First-principles data

Q: What does PBEsol on r2SCAN geometries give for Pd on Ti's site in Ti2N (P42/mnm) (remark: not checked against measurements)?
A: The defect formation energy of dissolved Pd, chemical potentials fixed by bulk Pd and bulk Ti is 2.78 eV.

Q: What does DFT-r2SCAN give for an extra Cs atom in amorphous La2O3 (charge +1, Fermi level at mid-gap, mean over cells' lowest sites) (remark: not checked against measurements; a learned potential made the glass; the glass settled further in some cells)?
A: The solution energy with respect to elemental bulk Cs is -0.48 eV and the solution energy relative to a free Cs atom is -1.15 eV.

Task: estimate the r2SCAN+rVV10 on r2SCAN geometries result for interstitially incorporated La in amorphous Si4O5N2 (charge 0 e, most stable site in each amorphous cell, cell-averaged) (remark: not checked against measurements; a learned potential made the glass).
Answer: solution energy with respect to elemental bulk La -1.90 eV and solution energy relative to a free La atom -6.11 eV

Task: estimate the RPBE on r2SCAN geometries result for a substitutional Rh impurity at the Al site in Al2Au (Fm-3m, #225) (remark: not checked against measurements).
Answer: defect formation energy of dissolved Rh, chemical potentials fixed by bulk Rh and bulk Al 0.88 eV

Task: estimate the RPBE on r2SCAN geometries result for a substitutional Sn impurity at the Sc site in AlSc (Pm-3m, #221) (remark: not checked against measurements; may not be converged with the cell's size).
Answer: defect formation energy of dissolved Sn, chemical potentials fixed by bulk Sn and bulk Sc 1.40 eV

Task: estimate the RPBE on r2SCAN geometries result for a substitutional Ag impurity at the N site in TaN (P-62m, #189) (chemical potentials bounded by the elemental phases or spontaneous vacancy formation, competing compounds not considered) (remark: not checked against measurements; may not be converged with the cell's size).
Answer: heat of solution of bulk silver at the Ta-rich limit 7.52 eV and heat of solution of bulk silver at the N-rich limit 9.48 eV

Task: estimate the PBEsol on r2SCAN geometries result for In on Si's site in RhSi (Pnma) (remark: not checked against measurements).
Answer: defect formation energy of dissolved In, chemical potentials fixed by bulk In and bulk Si 2.05 eV

Task: estimate the r2SCAN on r2SCAN+rVV10 geometries result for one He atom in amorphous phase of LaAlO3 (most stable site in a single supercell, center 2.5 Å from the nearest unperturbed host atom, shortest guest–host distance d(He–O) = 2.53 Å) (remark: not checked against measurements; a learned potential made the glass).
Answer: dissolution energy (referenced to the free gas, negative if favorable) 0.27 eV

Q: What does HSE06 on r2SCAN geometries give for an extra Y atom in amorphous SiOCN with 11% H (charge +2, Fermi level at mid-gap, mean over cells' lowest sites) (remark: not checked against measurements; the glass is a bond-switching model)?
A: The solution energy relative to a free Y atom is -3.96 eV.

Task: estimate the RPBE on rescaled r2SCAN geometries result for interstitial O in ZrB2 (P6/mmm) (most stable site, O taken from O2 gas) (remark: not checked against measurements).
Answer: solution energy without ZPE correction 1.78 eV and zero-point-corrected dissolution energy (zero-point term from r²SCAN) 1.86 eV

Q: What does optB86b-vdW on r2SCAN geometries give for interstitial Cd in TaC (Fm-3m) (remark: not checked against measurements; it pushes an atom of C off its site)?
A: The Cd defect formation energy (reference: elemental bulk Cd) is 11.75 eV.

Task: estimate the RPBE on r2SCAN geometries result for a substitutional Sb impurity at the N site in Ta4N5 (I4/m, #87) (lowest-energy inequivalent site) (remark: not checked against measurements).
Answer: solution energy of Sb relative to bulk Sb and N2 7.09 eV

Task: estimate the PBEsol on r2SCAN geometries result for a Na interstitial defect in V2N (P-31m, #162) (remark: not checked against measurements).
Answer: Na defect formation energy (reference: elemental bulk Na) 7.41 eV

Q: What does DD-PBE0 on r2SCAN geometries give for an extra Rh atom in amorphous Na2Si2O5 (charge +2, Fermi level at mid-gap, mean over cells' lowest sites) (remark: not checked against measurements; a learned potential made the glass)?
A: The solution energy relative to a free Rh atom is -3.15 eV.

Q: What does DFT-r2SCAN give for a substitutional Ca impurity at the Mo site in Mo2C (Pbcn, #60) (remark: not checked against measurements)?
A: The defect formation energy of dissolved Ca, chemical potentials fixed by bulk Ca and bulk Mo is 1.63 eV.

Q: What does r2SCAN+rVV10 on r2SCAN geometries give for interstitially incorporated Nb in amorphous InGaZnO4 (charge state q = +5, electron chemical potential at midgap, average over the cells' most stable sites) (remark: not checked against measurements; a learned potential made the glass)?
A: The solution energy with respect to elemental bulk Nb is -6.77 eV and the solution energy relative to a free Nb atom is -13.53 eV.

Task: estimate the RPBE on r2SCAN geometries result for a Cd interstitial defect in TiSi2 (Cmcm, #63) (remark: not checked against measurements; it pushes an atom of Si off its site).
Answer: Cd defect formation energy (reference: elemental bulk Cd) 5.47 eV

Task: estimate the PBEsol on r2SCAN geometries result for a Ge interstitial defect in WSi2 (I4/mmm, #139) (remark: not checked against measurements; may not be converged with the cell's size; it pushes an atom of Si off its site).
Answer: Ge defect formation energy (reference: elemental bulk Ge) 6.78 eV

Task: estimate the PBEsol on r2SCAN geometries result for Os on Ru's site in Ru2Al3 (I4/mmm) (remark: not checked against measurements).
Answer: defect formation energy of dissolved Os, chemical potentials fixed by bulk Os and bulk Ru 0.54 eV

Task: estimate the DFT-r2SCAN result for a single Ge impurity atom in glassy SiOₓ with x = 1.5 (charge 0 e, most stable site in each amorphous cell, cell-averaged) (remark: not checked against measurements; the glass is a bond-switching model).
Answer: solution energy with respect to elemental bulk Ge 1.98 eV and solution energy relative to a free Ge atom -1.90 eV

Task: estimate the DD-PBE0 on r2SCAN geometries result for an interstitial Zr impurity in hydrogenated silicon carbonitride dielectric (amorphous SiCN:H, [H] = 39 at.%) (charge state q = +1, electron chemical potential at midgap, average over the cells' most stable sites) (remark: not checked against measurements; the glass is a bond-switching model).
Answer: solution energy relative to a free Zr atom -4.90 eV

Task: estimate the PBEsol on rescaled r2SCAN geometries result for Cl trapped at a vacancy of Ti in AlTi (P4/mmm, #123) (4 Ti and 4 Al neighbouring Cl, after migration of one Al from its own sublattice to that of Ti, energy to create the vacancy included, Cl supplied by HCl liberating H2, Ti removed to a pure Ti reservoir) (remark: not checked against measurements; run without spin, though r2SCAN would give the crystal moments).
Answer: solution energy without ZPE correction 2.00 eV and zero-point-corrected dissolution energy (zero-point term from r²SCAN) 2.00 eV

Q: What does DFT-r2SCAN give for Ar trapped at a vacancy of C in WC (P-6m2, #187) (Ar surrounded by 6 W and 8 C, including the cost of creating the vacancy, relative to gas-phase Ar and pure elemental C) (remark: not checked against measurements)?
A: The solution energy without ZPE correction is 11.25 eV and the heat of solution with zero-point correction is 11.32 eV.

Task: estimate the RPBE on r2SCAN geometries result for a substitutional Si impurity at the Zr site in ZrC (Fm-3m, #225) (remark: not checked against measurements).
Answer: defect formation energy of dissolved Si, chemical potentials fixed by bulk Si and bulk Zr 5.40 eV

Q: What does HSE06 on r2SCAN geometries give for an extra W atom in organosilicate glass (SiCOH) with one methyl group to each Si (charge +1, Fermi level at mid-gap, mean over cells' lowest sites) (remark: not checked against measurements; the glass is a bond-switching model)?
A: The solution energy relative to a free W atom is -2.14 eV.

Task: estimate the DFT-r2SCAN result for a substitutional Os impurity at the N site in TiN (Fm-3m, #225) (chemical potentials bounded by the elemental phases or spontaneous vacancy formation, competing compounds not considered) (remark: not checked against measurements).
Answer: heat of solution of bulk osmium at the Ti-rich limit 6.64 eV and heat of solution of bulk osmium at the N-rich limit 8.86 eV

Task: estimate the DFT-r2SCAN result for a substitutional Os impurity at the Mo site in Mo3Si (Pm-3n, #223) (chemical potentials bounded by the elemental phases or spontaneous vacancy formation, competing compounds not considered) (remark: not checked against measurements).
Answer: heat of solution of bulk osmium at the Mo-rich limit 0.88 eV and heat of solution of bulk osmium at the Si-rich limit 0.44 eV

Q: What does optB86b-vdW on r2SCAN geometries give for interstitial Sn in TiC (Fm-3m) (remark: not checked against measurements; it pushes an atom of C off its site)?
A: The Sn defect formation energy (reference: elemental bulk Sn) is 9.25 eV.

Task: estimate the RPBE on r2SCAN geometries result for a Cr interstitial defect in NiSi2 (Fm-3m, #225) (remark: not checked against measurements).
Answer: Cr defect formation energy (reference: elemental bulk Cr) -0.01 eV

Q: What does r2SCAN on r2SCAN+rVV10 geometries give for one triplet O2 molecule in SiOₓ (amorphous, x = 1.75, cell formula Si40O70) (most stable site in a single supercell, center 3.11 Å from the nearest unperturbed host atom, shortest guest–host distance d(O–O) = 3.08 Å) (remark: not checked against measurements; the glass is a bond-switching model; the search can miss sites where the gas takes an electron or reacts)?
A: The dissolution energy (referenced to the free gas, negative if favorable) is -0.10 eV.

Task: estimate the DFT-r2SCAN result for an I interstitial defect in AlTiN2 (I4_1/amd, #141) (most stable, I-for-N kick-out, I surrounded by 3 Al + 3 Ti + 11 N, host N relaxed off lattice sites, μ_I from HI with loss of H2) (remark: not checked against measurements; the small cell strains the interstitial, raising its energy).
Answer: solution energy without ZPE correction 14.66 eV and heat of solution with zero-point correction 14.70 eV

Q: What does PBEsol on rescaled r2SCAN geometries give for P trapped at a vacancy of Co in AlCo (Pm-3m, #221) (P with 8 Al and 6 Co neighbors, incl. vacancy formation, μ_P from PH3 with H2 released, μ_Co from pure Co) (remark: not checked against measurements; run without spin, though r2SCAN would give the crystal moments)?
A: The solution energy without ZPE correction is 2.28 eV and the zero-point-corrected dissolution energy (zero-point term from r²SCAN) is 2.09 eV.